Calculated properties

interstitial O at the Σ3 (112)[1-10] symmetric tilt grain boundary in rock-salt TiN, 0.88 nm² per solute atom / DFT-PBEsol (remark: not checked against measurements) / segregation energy for the energetically preferred site, interstitial solute in bulk TiN as reference (negative = stable segregation): -5.42 eV